* tetragonal B$_{3}$N$_{2}$As in No. 119, uniaxial strain ∥ [110]: +1.5%: HSE computed E$_{g}$ (direct) 1.979 eV
* cubic BiNiLa in No. 216, under +2.4% shear between [001] and [110]: HSE computed E$_{g}$ (direct) 1.251 eV, elastic strain energy 1.369 meV per atom, shearing stress (τ) 0.734 GPa
* Ru3InSiGe in I4/mmm: PET-OMat-S (machine-learned potential) bulk modulus 190 GPa
* rhombohedral TaTi$_{2}$ZrN$_{4}$ in No. 160: GGA-PBEsol (remark: without LO-TO splitting) maximum zone-center phonon frequency (no LO-TO splitting) 572 1/cm
* Sc5Co4Ni in P4/mmm, +1.6% uniaxial strain along [100]: SevenNet-l3i5 (machine-learned potential) elastic strain energy 1.305 meV per atom, tension-positive uniaxial stress 1.690 GPa
* tetragonal AgTi$_{2}$ZrN in No. 123, uniaxial strain ∥ [110]: -1%: DFT-LDA density of electronic states g(E) within roughly 0.2 eV on either side of the Fermi level 0.908 states/eV per atom, elastic strain energy 1.116 meV per atom, tension-positive uniaxial stress -2.418 GPa
* LaMnBiO6 in P312: HSE (remark: not the ground state) magnetic moment 0.33 μ_B/atom
* rhombohedral Zn$_{6}$CdTe$_{7}$ in No. 160: HSE computed E$_{g}$ (direct) 2.017 eV